DFT (r2SCAN) predicts that Ti$_{2}$Re [#164] has a ρ$_{0λ}$ within the basal plane of 16.02 10⁻¹⁶ Ω m² and a ρλ figure of merit for c-axis transport of 5.959 10⁻¹⁶ Ω m².

DFT-PBEsol predicts that CdScS$_{2}$ [#166] (lattice parameters set to MgScS$_{2}$ values) has a ρ$_{0λ}$ within the basal plane of 17.10 10⁻¹⁶ Ω m² and a ρλ figure of merit for c-axis transport of 16.67 10⁻¹⁶ Ω m².

DFT-PBEsol predicts that ZnRh$_{3}$ [#187] has a ρ$_{0λ}$ within the basal plane of 5.454 10⁻¹⁶ Ω m² and a ρλ figure of merit for c-axis transport of 9.561 10⁻¹⁶ Ω m².

DFT (LDA) predicts that RuPd [R-3m] has a ρ$_{0λ}$ within the basal plane of 4.776 10⁻¹⁶ Ω m² and a ρλ figure of merit for c-axis transport of 4.346 10⁻¹⁶ Ω m².

DFT (r2SCAN) gives MgCuZn [I4mm] a ρ$_{0λ}$ within the basal plane of 9.489 10⁻¹⁶ Ω m² and a ρλ figure of merit for c-axis transport of 10.59 10⁻¹⁶ Ω m².

DFT-PBEsol gives B2 RuAl [#221] (-3% uniaxial strain parallel to [111]) a ρ$_{0λ}$ within the basal plane of 5.541 10⁻¹⁶ Ω m², a ρλ figure of merit for c-axis transport of 5.419 10⁻¹⁶ Ω m², a total energy per atom referenced to zero strain of 14.19 meV atom⁻¹ and a uniaxial tensile stress (negative in compression) of -11.98 GPa.

DFT-PBEsol predicts that YTaSb [#129] has a ρ$_{0λ}$ within the basal plane of 16.11 10⁻¹⁶ Ω m², a ρλ figure of merit for c-axis transport of 29.99 10⁻¹⁶ Ω m² and a Poisson's ratio (Voigt–Reuss–Hill average) of 0.326.

DFT (r2SCAN) predicts that ScTiPt2 [P4/mmm] (on the lattice of ScTiNi2) has a ρ$_{0λ}$ within the basal plane of 5.853 10⁻¹⁶ Ω m² and a ρλ figure of merit for c-axis transport of 6.693 10⁻¹⁶ Ω m².

DFT-PBEsol gives La$_{2}$CuAu [#166] (lattice parameters set to La$_{2}$PtAu values) a ρ$_{0λ}$ within the basal plane of 19.07 10⁻¹⁶ Ω m² and a ρλ figure of merit for c-axis transport of 15.20 10⁻¹⁶ Ω m².

DFT-PBEsol predicts that MgRu$_{2}$ZnGa$_{2}$ [#164] has a ρ$_{0λ}$ within the basal plane of 10.45 10⁻¹⁶ Ω m², a ρλ figure of merit for c-axis transport of 30.91 10⁻¹⁶ Ω m², a Poisson's ratio (Voigt–Reuss–Hill average) of 0.366, a polycrystalline longitudinal sound velocity of 4.987 km/s, a transverse wave speed c$_{T}$ in a polycrystalline solid of 2.291 km/s and a Debye temperature (elastic) of 317.9 K.

DFT-PBEsol predicts that LaNiRuSn2 [I-4m2] has a ρ$_{0λ}$ within the basal plane of 21.74 10⁻¹⁶ Ω m², a ρλ figure of merit for c-axis transport of 11.28 10⁻¹⁶ Ω m², a Poisson's ratio (Voigt–Reuss–Hill average) of 0.346, a polycrystalline longitudinal sound velocity of 4.257 km/s, a transverse wave speed c$_{T}$ in a polycrystalline solid of 2.066 km/s and a Debye temperature (elastic) of 250.6 K.

vdW-DF-C09 predicts that BaN$_{2}$ [#139] has a ρ$_{0λ}$ within the basal plane of 14.36 10⁻¹⁶ Ω m² and a ρλ figure of merit for c-axis transport of 6.954 10⁻¹⁶ Ω m².